Computed values

With r²SCAN, we obtain for a (010) slab of ZrCoH3 (zirconium cobalt trihydride) in Cmcm, orthorhombic a surface energy of 0.94 J/m2. Calculations on the (110) surface of InGa2S4 in P1 with r²SCAN+rVV10 yield a surface energy of 0.58 J/m2. Calculations on a (02-21) slab of Ta2MnAl3 in R-3m, rhombohedral with r²SCAN yield a surface energy of 2.17 J/m2. Calculations on a (11-20) slab of BSCl in P3m1, trigonal with r²SCAN+rVV10 yield a surface energy of 0.06 J/m2. Calculations on the (0001) surface of KSi2 in P-3m1 with r²SCAN yield a surface energy of 0.47 J/m2. Calculations on the (001) surface of Ca2ZnSb2 in I-42d with r²SCAN+rVV10 yield a surface energy of 0.75 J/m2. Calculations on a (10-14) slab of Ni4ZnGa6Ge2 in R-3m, rhombohedral (non-spin-polarized) with r²SCAN yield a surface energy of 1.04 J/m2. With GGA-PBEsol, we obtain for a (111) slab of Ni9As8 in Fm-3m, cubic (non-spin-polarized) a surface energy of 1.09 J/m2. With GGA-PBEsol, we obtain for a (10-11) slab of CaRh3Zn2 in P6/mmm, hexagonal a surface energy of 1.69 J/m2. Calculations on the (21-30) surface of Hf2TiW3 in P63/mmc with r²SCAN yield a surface energy of 2.92 J/m2. Calculations on a (10-14) slab of NaLuO2 in R-3m, rhombohedral with r²SCAN+rVV10 yield a surface energy of 1.04 J/m2. With r²SCAN+D4, we obtain for a (001) slab of TaS5 in P21/m, monoclinic a surface energy of 0.12 J/m2. Calculations on a (100) slab of orthorhombic chromium(III) molybdate with r²SCAN yield a surface energy of 0.48 J/m2. Calculations on a (012) slab of CuP15 in P21/c, monoclinic with r²SCAN yield a surface energy of 0.12 J/m2. Calculations on a (01-1) slab of Ge3Mo2O9 in P-1, triclinic with r²SCAN+U yield a surface energy of 1.25 J/m2. Calculations on a (20-1) slab of W4CoB4 in C2/m, monoclinic (non-spin-polarized) with r²SCAN yield a surface energy of 3.54 J/m2. Calculations on the (11-23) surface of In2GaAlAs4 in R3m with r²SCAN+rVV10 yield a surface energy of 0.88 J/m2. With r²SCAN+rVV10, we obtain for a (310) slab of LiMg2CdAlS5 in Cc, monoclinic (remark: may be polar) a surface energy of 0.71 J/m2. Calculations on a (100) slab of CuIrTe2 in Pnnm, orthorhombic with r²SCAN+rVV10 yield a surface energy of 0.67 J/m2. Calculations on a (11-1) slab of FePd13 in C2/m, monoclinic with r²SCAN yield a surface energy of 1.60 J/m2. With r²SCAN+rVV10, we obtain for a (60-1) slab of AgI (silver(I) iodide) in C2/c, monoclinic a surface energy of 0.22 J/m2. Calculations on a (111) slab of Ca3Sc4O9 in C2/m, monoclinic with r²SCAN yield a surface energy of 1.49 J/m2. With r²SCAN, we obtain for the (0001) surface of Ca3O in P-3m1 a surface energy of 0.70 J/m2. With r²SCAN, we obtain for a (112) slab of LaCo9Ge4 in I4/mcm, tetragonal a surface energy of 1.82 J/m2. With r²SCAN, we obtain for a (11-22) slab of Ca3PbO in P63/mmc, hexagonal a surface energy of 0.96 J/m2. With r²SCAN, we obtain for a (100) slab of anticotunnite lithia a surface energy of 0.81 J/m2. Calculations on a (230) slab of ZnBe3Se4 in Pmn21, orthorhombic with r²SCAN+rVV10 yield a surface energy of 0.60 J/m2. With r²SCAN+rVV10, we obtain for a (0001) slab of NaSnTe in P-3m1, trigonal a surface energy of 0.17 J/m2. With r²SCAN, we obtain for a (01-12) slab of Rb2Ba2Ca3H12 in R-3, rhombohedral a surface energy of 0.43 J/m2. With r²SCAN+rVV10, we obtain for a (11-21) slab of ordered BeTe0.25Se0.75 in P3m1, trigonal (remark: may be polar) a surface energy of 0.64 J/m2. With r²SCAN, we obtain for a (103) slab of Zn2OSe in I-42d, tetragonal a surface energy of 0.65 J/m2. Calculations on a (10-12) slab of CaSiTeO6 in P6322, hexagonal with r²SCAN yield a surface energy of 1.09 J/m2.